Q: What does HSE06 give for Yb2AgPtSb2 (No. 115)?
A: The ΔE_mix vs. F-43m YbPtSb and F-43m YbAgSb is 6.309 meV/atom.